Computed values

Formula  Symmetry  Functional  States at Fermi level with spin-orbit coupling [per eV per atom]  Cohesive energy with spin-orbit coupling [eV/atom]
CaLaPtCu  Amm2  r2SCAN  0.69  4.41